Simulation summary

FeSc2SnO6 (P1), 119Sn Mössbauer spectrum by r²SCAN -> δ_IS (Sn, rel. to CaSnO₃ or SnO₂) 0.23 mm/s, Sn Mössbauer ΔE_Q -0.30 mm/s, principal component of the electric field gradient at the tin site 3.46 ×10²¹ V/m², tin electric field gradient (EFG) asymmetry parameter 0.44
orthorhombic O₆RbTaU (Imma) by r²SCAN -> occupation n_4p per Rb atom 6.0, VBM-referenced center of mass of the occupied Rb 4p partial DOS -9.49 eV, occupation n_6d per U atom 1.7, VBM-referenced center of mass of the occupied U 6d partial DOS -3.32 eV, occupation n_5f per U atom 2.4, VBM-referenced center of mass of the occupied U 5f partial DOS -2.04 eV